With HSE06, we obtain for the (110) face of Ni4CuAl5 [P4/mmm] (8.2 Å film) a work function Φ of 4.78 eV.

Calculations on the (001) face of Ti2MoGe2Si4 [C222] (19.6 Å film) with r2SCAN+SOC yield a work function Φ of 3.74 eV.

Calculations on a (11-20) film of IrRhNi2Al4 (about 8 Å thick ({110} on the underlying cubic axes), with Co for the outermost Al) with r2SCAN yield a work function Φ of 4.93 eV.

Calculations on the (100) face of Ti2Te [C2/m] (14.1 Å film) with r2SCAN yield a work function Φ of 4.01 eV.

Calculations on the (110) face of MgHfIr2 [P4/mmm] (9.1 Å film) with r2SCAN yield a work function Φ of 4.56 eV.

Calculations on the (010) face of Y2ZnSn [P21/m] (6.3 Å film) with r2SCAN yield a work function Φ of 3.47 eV.

Calculations on the (100) face of U2Co2In [P4/mbm] (3.7 Å film) with LDA yield a work function Φ of 3.65 eV.

With HSE06, we obtain for the (100) face of HfNi8 [I4/mmm] (7.6 Å film) (remark: doubtful) a work function Φ of 4.37 eV.